Simulation summary

Calculations on the reaction [C2H3O2]* + HfCp(OMe)3 → OMe* + [C2H3O2]Hf(C5H5)(OMe)2* (HfCp(OMe)3 = (cyclopentadienyl)trimethoxohafnium) at a full inhibitor layer of acetic acid (bound by AcOH → C2H3O2* + ½ H2; 7.6 per nm²), less one molecule per cell, on bare Ru(0001) (1.57 nm² cell, gas at 10 Pa) with transition-state theory on optB88-vdW//r²SCAN+rVV10 (remark: not checked against measurements; from a constrained structure, not a true saddle; with estimated vibrations) yield a base-10 logarithm of the unimolecular rate constant from the adsorbed state in s⁻¹ at 250 °C of -0.5.